First-principles data

Calculations on Ca8O7(O2) (Immm, No. 71) with r²SCAN+rVV10 yield a total magnetic moment per atom of 0.00 μB per atom.
Calculations on NaCaBiWO6 (R3, No. 146) with DFT-r2SCAN yield a total magnetic moment per atom of 0.00 μB per atom.
With DFT-r2SCAN, we obtain for NbAu2 (I4/mmm, No. 139) a total magnetic moment per atom of 0.00 μB per atom.
With DFT-r2SCAN, we obtain for LaBO3 (C2/c, No. 15) a total magnetic moment per atom of 0.00 μB per atom.
Calculations on GdAlO3 perovskite with DFT-r2SCAN yield a total magnetic moment per atom of 0.00 μB per atom.
Calculations on Cu7NiO4 (R-3m, No. 166) with DFT-r2SCAN yield a total magnetic moment per atom of 0.08 μB per atom.
Calculations on Hf4Zr4TlSi8Sb4Te4 (Cmmm, No. 65) with r²SCAN+rVV10 yield a total magnetic moment per atom of 0.00 μB per atom.
With DFT-r2SCAN, we obtain for K2Zn2PdO4 (Pbam, No. 55) a total magnetic moment per atom of 0.00 μB per atom.
With DFT-r2SCAN, we obtain for Zr2B3H (R-3m) a total magnetic moment per atom of 0.00 μB per atom.
With r²SCAN0, we obtain for Ruddlesden-Popper Sr2ZrO4 (I4/mmm, No. 139) a total magnetic moment per atom of 0.00 μB per atom.
Calculations on CaHf31C16N16 (Cm) with DFT-r2SCAN yield a total magnetic moment per atom of 0.00 μB per atom.
With DFT-r2SCAN, we obtain for PdHf7O16 (P1, No. 1) a total magnetic moment per atom of 0.00 μB per atom.
Calculations on CuNbF8 (P2/c, No. 13) with r²SCAN+rVV10 (remark: the magnetic order is undecided) yield a total magnetic moment per atom of 0.20 μB per atom.
Calculations on GaSnTaO6 (Pbcn) with DFT-HSE06 yield a total magnetic moment per atom of 0.00 μB per atom.
With r²SCAN+rVV10, we obtain for Li2Mg5In2O9 (Cm, No. 8) a total magnetic moment per atom of 0.00 μB per atom.
With r²SCAN+rVV10, we obtain for Tl2In2SiSe6 (I4/mcm) a total magnetic moment per atom of 0.00 μB per atom.